DFT results

DFT-PBEsol gives Sr6ZrO8 (space group Fm-3m) a formation enthalpy of -3.01 eV atom⁻¹.
DFT-PBEsol gives Cs2Rb4Au6SbAs3 (space group Pm) a formation enthalpy of -0.46 eV atom⁻¹.
DFT-r2SCAN predicts that Hf3TiV2Ta4C10 (space group Pm) has a formation enthalpy of -0.83 eV atom⁻¹.
TM gives Sr2RhGa6 (space group P-3m1) (remark: doubtful: it includes the strain energy of another functional's geometry) a formation enthalpy of -0.48 eV atom⁻¹.